| formula | symmetry | case | method | remark | result |
|---|---|---|---|---|---|
| 4H-silicon carbide | No. 186 | F interstitial defect paired with a vacant Si site, on the quasi-cubic site of Si, net spin 2 μB at charge -1 and 1 μB at charge -2 | DD-r2SCAN | the spin is unsure; such values missed their lab check | vertical emission energy for radiative electron capture at charge state -1 0.40 eV; vertical electron photoionization energy of the defect in charge state -2 1.22 eV; vertical photoluminescence energy for hole capture at charge -2 2.28 eV; vertical photoionization energy for hole emission from charge state -1 3.10 eV |
| clean nickel (111) surface | - | ordered monolayer of the alkyne C12H5F17 (R-C≡CH → RCC* + ½ H2, R = 1H,1H,2H,2H-perfluorodecyl), 2.75 molecules per nm², 1 per cell | r2SCAN+rVV10 on rev-vdW-DF2 geometries | this kind of calculation missed its lab check; such changes were mostly too negative | Φ_coated − Φ_uncoated 0.36 eV |